Simulation summary

RPBE gives KNaLa2Ti4O12 (Imm2) (remark: doubtful: it includes the strain energy of another functional's geometry) a mixing energy relative to KLaTi2O6 and NaLaTi2O6 in the Amm2 structure of 1.276 meV/atom.